| formula | symmetry | case | method | result | experiment |
|---|---|---|---|---|---|
| MgTa2Mn | C2/m | - | r2SCAN meta-GGA | theoretical density 10.67 g/cm³; energy above the convex hull of competing phases 385 meV atom⁻¹; crystal binding energy relative to isolated atoms 4.90 eV/atom; DOS at the Fermi level 0.56 per eV per atom | - |
| MgInZrN3 | P2_1 | - | r2SCAN meta-GGA | theoretical density 5.17 g/cm³; energy above the convex hull of competing phases 97 meV atom⁻¹; crystal binding energy relative to isolated atoms 5.04 eV/atom | - |
| LiMgCo3Sn3 | P-3m1 | - | r2SCAN meta-GGA | theoretical density 6.68 g/cm³; crystal binding energy relative to isolated atoms 3.41 eV/atom; DOS at the Fermi level 0.414 per eV per atom | - |
| Sr3IrO5 | Pnnm | - | r2SCAN meta-GGA | theoretical density 6.76 g/cm³; crystal binding energy relative to isolated atoms 5.33 eV/atom | - |
| tricalcium diphosphide | Pnma | - | r2SCAN meta-GGA | theoretical density 2.41 g/cm³; crystal binding energy relative to isolated atoms 3.94 eV/atom | Ca3P2 (phase not stated): density = 2.5 g/cm³ |
| RaRuO3 | Pm-3m | - | r2SCAN meta-GGA | theoretical density 9.22 g/cm³; energy above the convex hull of competing phases 83 meV atom⁻¹; crystal binding energy relative to isolated atoms 5.16 eV/atom; DOS at the Fermi level 0.26 per eV per atom | - |
| Gd2Nb2O7 | Fd-3m | - | r2SCAN meta-GGA | theoretical density 7.23 g/cm³; energy above the convex hull of competing phases 66 meV atom⁻¹; crystal binding energy relative to isolated atoms 6.96 eV/atom; DOS at the Fermi level 0.03 per eV per atom | - |
| ErNi2ScO5 | Pbam | - | r²SCAN+U | theoretical density 7.06 g/cm³; energy above the convex hull of competing phases 64 meV atom⁻¹ | - |
| MgFeAg2 | Pmma | - | r2SCAN meta-GGA | theoretical density 7.57 g/cm³; energy above the convex hull of competing phases 71 meV atom⁻¹; crystal binding energy relative to isolated atoms 3.08 eV/atom; DOS at the Fermi level 0.42 per eV per atom | - |
| SrCuIn5 | Amm2 | spin-restricted | r2SCAN meta-GGA | theoretical density 6.72 g/cm³; crystal binding energy relative to isolated atoms 2.83 eV/atom; DOS at the Fermi level 0.311 per eV per atom | - |
| (SCl3)(ICl4) | P21/c | - | rev-vdW-DF2 | theoretical density 2.72 g/cm³ | - |
| PbFe4TeO9 | Pmc2_1 | - | r2SCAN meta-GGA | theoretical density 5.75 g/cm³; energy above the convex hull of competing phases 36 meV atom⁻¹; crystal binding energy relative to isolated atoms 4.78 eV/atom | - |
| Y6B | R-3 | - | r2SCAN meta-GGA | theoretical density 4.17 g/cm³; energy above the convex hull of competing phases 112 meV atom⁻¹; crystal binding energy relative to isolated atoms 4.44 eV/atom; DOS at the Fermi level 0.80 per eV per atom | - |
| La2ZnNiS6 | P1 | - | r²SCAN+rVV10 | theoretical density 4.81 g/cm³; energy above the convex hull of competing phases 125 meV atom⁻¹; crystal binding energy relative to isolated atoms 4.84 eV/atom; DOS at the Fermi level 0.19 per eV per atom | - |
| Sc2TaS5 | P-1 | - | r²SCAN+rVV10 | theoretical density 4.26 g/cm³; energy above the convex hull of competing phases 34 meV atom⁻¹; crystal binding energy relative to isolated atoms 5.82 eV/atom | - |
| ZrMnAu2 | Fm-3m | - | r2SCAN meta-GGA | theoretical density 12.21 g/cm³; energy above the convex hull of competing phases 65 meV atom⁻¹; crystal binding energy relative to isolated atoms 4.41 eV/atom; DOS at the Fermi level 0.65 per eV per atom | - |
| Ni3In2Bi5 | P21/m | - | r²SCAN+rVV10 | theoretical density 9.99 g/cm³; energy above the convex hull of competing phases 72 meV atom⁻¹; crystal binding energy relative to isolated atoms 3.29 eV/atom; DOS at the Fermi level 0.45 per eV per atom | - |
| InGe3N3 | P2_1/m | - | r2SCAN meta-GGA | theoretical density 5.76 g/cm³; energy above the convex hull of competing phases 78 meV atom⁻¹; crystal binding energy relative to isolated atoms 4.10 eV/atom; DOS at the Fermi level 0.09 per eV per atom | - |
| Y2Te2S | C2/c | - | r²SCAN+rVV10 | theoretical density 4.90 g/cm³; energy above the convex hull of competing phases 14 meV atom⁻¹; crystal binding energy relative to isolated atoms 5.27 eV/atom | - |
| Zr2Mn5Sn3 | Pmn2_1 | - | r2SCAN meta-GGA | theoretical density 7.11 g/cm³; energy above the convex hull of competing phases 117 meV atom⁻¹; crystal binding energy relative to isolated atoms 3.89 eV/atom; DOS at the Fermi level 0.61 per eV per atom | - |
| Ir4Si3 | R-3m | - | r2SCAN meta-GGA | theoretical density 14.19 g/cm³; energy above the convex hull of competing phases 39 meV atom⁻¹; crystal binding energy relative to isolated atoms 6.73 eV/atom; DOS at the Fermi level 0.18 per eV per atom | - |
| perovskite BaZrS3 | Pnma | - | r²SCAN+rVV10 | theoretical density 4.34 g/cm³; energy above the convex hull of competing phases -32 meV atom⁻¹; crystal binding energy relative to isolated atoms 5.65 eV/atom | - |
| In2CrTe6 | P-1 | - | r²SCAN+rVV10 | theoretical density 6.46 g/cm³; energy above the convex hull of competing phases 49 meV atom⁻¹; crystal binding energy relative to isolated atoms 2.99 eV/atom | - |
| Y7Ge | C2/m | - | r2SCAN meta-GGA | theoretical density 4.63 g/cm³; energy above the convex hull of competing phases 47 meV atom⁻¹; crystal binding energy relative to isolated atoms 4.35 eV/atom; DOS at the Fermi level 0.68 per eV per atom | - |